DFT results

DD-RSH-CAM run on Si2ON2 [Cmc21], B on O's site finished: dNN(B–Si) at q = 0 = 1.91 Å, B off-site displacement, q = 0 = 0.50 Å, dNN(B–Si) at q = -1 = 1.86 Å, B off-site displacement, q = -1 = 0.52 Å, dNN(B–Si) at q = -2 = 1.86 Å, B off-site displacement, q = -2 = 0.58 Å
hybrid DFT (HSE06) run on zinc-blende GeSi, B at an interstitial site (remark: the guest may have taken a host atom's site; this charge state isn't settled) finished: dNN(B–Si) at q = +1 = 2.05 Å
DD-RSH-CAM run on Si (elemental silicon), B at an interstitial site (remark: the guest may have taken a host atom's site) finished: dNN(B–Si) at q = +1 = 2.05 Å
hybrid DFT (HSE06) run on GeSi3 [P-4m2], B at an interstitial site, chemically ordered alloy (remark: this charge state isn't settled) finished: dNN(B–Si) at q = -1 = 1.98 Å
DD-RSH-CAM run on FeSi-type ruthenium monosilicide, B at an interstitial site (remark: this charge state isn't settled) finished: dNN(B–Si) at q = +3 = 2.04 Å, dNN(B–Si) at q = +2 = 2.04 Å